Calculated properties

Crystal & Symmetry & Theory & Electron effective mass [m_e] \\
\hline
Li2GaF5 & P4/mmm & HISS & 0.67 \\
Zn4Se2STe & I-42m & DFT (LDA) & 0.09 \\